Computed values

CrNa4SbO6(131) slab [C2]
functional: r²SCAN+U
surface energy: 0.88 J/m²

Tm3S4(010) slab [Cmmm]
functional: DFT-r2SCAN
surface energy: 0.68 J/m²

Mo4BiLu7O24(013) slab [P2]
functional: r²SCAN+U
surface energy: 0.88 J/m²

Cs4Te3SeS2(010) slab [P1]
functional: r²SCAN+rVV10
surface energy: 0.27 J/m²

Ca16Si14BAsN32(010) slab [P2]
functional: DFT-r2SCAN
remark: may be polar
surface energy: 1.74 J/m²

Ga2SbAs [Pmn21], (010) surface
functional: DFT-r2SCAN
surface energy: 0.55 J/m²

Ca5P8(11-2) slab [C2/m]
functional: DFT-r2SCAN
surface energy: 0.81 J/m²

CaSiN2(101) slab [P2_12_12_1]
functional: DFT-r2SCAN
surface energy: 1.74 J/m²